Computed values

formula & case & method & remark & net Pt growth per cycle (100 °C) [atoms/nm²] & net Pt growth per cycle (200 °C) [atoms/nm²] & net Pt growth per cycle (300 °C) [atoms/nm²] & net Pt growth per cycle (400 °C) [atoms/nm²] \\
\hline
deposition of platinum on Pt(111) by thermal ALD cycles of Pt(CH$_3$)$_2$(1,5-C8H12)/(CH$_3$)$_3$CNH$_2$ & doses: 10 Pa for 2 s then 100 Pa for 10 s, with 5 s purges, cod: 1,5-cyclooctadiene & a mean-field microkinetic model on r2SCAN+rVV10//rev-vdW-DF2 (worse than guessing on published processes) & this model missed its lab check; the precursor already loosens a ligand as it lands; the model has no sink for the precursor's carbon, so any that stays limits growth; no growth of Pt, with solid C favoured; that may be false, as this functional puts deposition too far uphill & 0.00 & 0.00 & 0.00 & 0.00 \\